Calculated properties

| formula | case | method | remark | Zr 3d binding energy shift with respect to the pristine bulk [eV] | initial-state Zr 3d binding-energy shift with respect to the pristine crystal [eV] | core-hole screening component of the zirconium 3d XPS chemical shift vs. the defect-free crystal [eV] |
|---|---|---|---|---|---|---|
| baddeleyite (zirconium oxide) | interstitial O, charge 0, on the O site with 3 Zr at 2.05 to 2.16 Å, atom: Zr with 8 O at 2.09 to 2.31 Å, 2.2 Å from the defect | r2SCAN ΔSCF | such values missed their lab check, which had only other elements | 0.24 | 0.29 | -0.05 |